DFT results

the aqueous reaction HF + Zr(OH)3(OZr(OH)3) → ZrF(OH)3 + Zr(OH)4, undissociated molecules at 1 mol/L in pure water, no explicit solvent
functional: ωB97M-V/SMD//B3LYP-D4
remark: checked against only a few measurements; the continuum hydrates HF too weakly
Gibbs energy of reaction at 25 °C: -51.7 kJ/mol
electronic energy of reaction: -27.8 kJ/mol

tetragonal indium (I4/mmm), body-centred tetragonal structure, in tension along [110], other stresses relaxed
functional: r2SCAN
remark: in r2SCAN the structure is unstable, or nearly so, even before it's strained
shortest In-In distance (among the unstrained crystal's neighbours, at the highest stress): 3.27 Å
longest In-In distance (among the unstrained crystal's neighbours, at the highest stress): 3.40 Å

alpha-germanium, Ru interstitial defect, in the lowest-energy configuration along its migration path
functional: DD-r2SCAN
remark: the same calculation in r2SCAN missed its lab check
relaxation volume (charge 0): 8.4 Å³

single adsorbed Mo atom on Mo(110) surface-alloyed with Ir to 25% of the top layer
functional: r2SCAN+rVV10
remark: this method missed its lab check on metal adatoms; the added element's arrangement is assumed
adsorption energy from the free atom (negative if bound): -5.091 eV

sinoite (disilicon dinitride oxide), H interstitial defect complexed with B on the Si site, charge +1, spin 1/2, about C1 symmetry, nucleus: N with 1 B at 1.64 Å and 2 Si at 1.80 to 1.82 Å, with the most spin
functional: r2SCAN on HSE06 geometries
remark: in a test radical the isotropic part was over 25% off the all-electron value
isotropic ¹⁴N hyperfine coupling a: 43.7 MHz
axial ¹⁴N hyperfine coupling b (A∥ = a + 2b): 32.4 MHz

clean Cu(111) surface, reaction RuCp2 → C10H9Ru* + H* (by C-H scission; RuCp2 = bis(cyclopentadienyl)ruthenium) at a full inhibitor layer of ethanol (bound by EtOH → C2H5O* + ½ H2; 4.7 per nm²), less one molecule per cell,, 1.48 nm² supercell, gas pressure 10 Pa
functional: transition-state theory on rev-vdW-DF2//r2SCAN+rVV10
remark: not checked against measurements; an unconfirmed saddle; assumes that the H is carried off; the inhibitors move aside, over an unknown barrier; with estimated vibrations
log10 of the net rate per site in s⁻¹, ignoring competing reactions (150 °C): -13.7
log10 of the net rate per site in s⁻¹, ignoring competing reactions (250 °C): -11.0
log10 of the net rate per site in s⁻¹, ignoring competing reactions (350 °C): -9.2

zinc-blende aluminum arsenide, Ru on the Al site
functional: HSE06
distance from the Ru atom to its nearest neighbour, As (charge +1): 2.38 Å
displacement of the Ru atom from the lattice site (charge +1): 0.06 Å
distance from the Ru atom to its nearest neighbour, As (charge 0): 2.39 Å
displacement of the Ru atom from the lattice site (charge 0): 0.07 Å
distance from the Ru atom to its nearest neighbour, As (charge -1): 2.40 Å
displacement of the Ru atom from the lattice site (charge -1): 0.02 Å

aluminum nitride (P63mc), ordered substitutional alloy with Mn occupying 1/8 of the Al sites, wurtzite, charge-neutral Al7MnN8 supercell, space group P3m1, uniaxial tension along [0001], other stress components relaxed
functional: RPBE
true tensile stress (at 1% tensile strain): 2.48 GPa
true tensile stress (at 2.5% tensile strain): 6.29 GPa
true tensile stress (at 5% tensile strain): 12.1 GPa
true tensile stress (at 7.5% tensile strain): 18.3 GPa
true tensile stress (at 10% tensile strain): 24.7 GPa
true tensile stress (at 12.5% tensile strain): 29.7 GPa